We ran r2SCAN on NiSi2(111)/TiN(111) coincidence interface with Si and Ti terminations respectively, C on a Si site (interfacial solute density of one atom per 0.88 nm², 7:12 surface cells in coincidence at 10.9°, TiN side strained by -2.8% and -2.8%) (remark: not checked against measurements; an idealized interface, with no sites tried inside the TiN; the conductor would break within itself first) and found that its free-surface segregation energy from its most stable form, off the lattice sites beside an empty Si site, in bulk NiSi2 (negative if bound) (solute on the NiSi2 fracture surface) is -0.24 eV.